| formula | symmetry | case | functional | remark | result |
|---|---|---|---|---|---|
| (112̄0) F₆PdZn surface | R3̄, No. 148 | 5.0 Å thick film | HISS | - | IP 11.3 eV |
| IrPt₂Sn₄ | R3̄m, No. 166 | - | PET-OMat-S (machine-learned potential) | - | E_f -0.4 eV/atom |
| TiV₃ | Fm3̄m, No. 225 | neutral vanadium-on-titanium antisite, 32-atom supercell | DFT (LDA) | - | DOS near EF (about ±0.4 eV) 1.804 states/eV per atom |
| (100) Fe₄Ge₂Yb surface | P4₂/mnm, No. 136 | 10.6 Å thick film | DFT-PBEsol | doubtful: the average over energy may be far from the value at the Fermi level itself, and can even change the other way | DOS near EF (about ±0.2 eV) 1.511 states/eV per atom |
| M-type GdO₄Ta | - | Nb_Ta defect, site fraction 1/4 | DFT-HSE06 | - | substitutional energy 0.6 eV |
| TaCrGaC | P-3m1 | Si substituting for C (next to 6 Cr), 1 in 8 | DFT-HSE06 | doubtful: the cell isn't fully relaxed | DOS near EF (about ±0.4 eV) 0.287 states/eV per atom; degree of spin polarisation around EF 27.28 %; net spin magnetic moment per cell 23.95 Bohr magnetons; largest on-site spin moment 3.045 Bohr magnetons |
| NbV₂ | Fd3̄m, No. 227 | neutral Vac_Nb defect, 24-atom supercell | DFT-r2SCAN | doubtful: the average over energy may be far from the value at the Fermi level itself, and can even change the other way | DOS near EF (about ±0.4 eV) 1.242 states/eV per atom |
| Ga₂HfMo₂ | - | (100)-oriented slab, ~10 Å thick, indexed on the ordered crystal's axes | DFT-PBEsol | - | electron work function 4.4 eV |
| InAsF6 | R-3 | (11-20) surface, 15.2 Å film | TM | - | IP 7.6 eV |
| CGa₂Mo₂ | P6₃/mmc, No. 194 | Al_Mo defect, x_Al = 25% | HISS | - | DOS near EF (about ±0.4 eV) 0.257 states/eV per atom |
| AgNiO₂ | - | (001)-oriented slab, thickness ≈ 7 Å, indices referred to the ordered cell, Au substituted for the outermost Ag | PBEsol+DMFT | - | largest long-lived d-shell local moment in the paramagnetic state 1.435 Bohr magnetons; largest instantaneous d-shell magnetic moment 1.652 Bohr magnetons |
| coesite (O₂Si) | - | Mg_Si defect (site 2 of 2), site fraction 1/8 | DFT-HSE06 | - | substitutional energy 7.2 eV |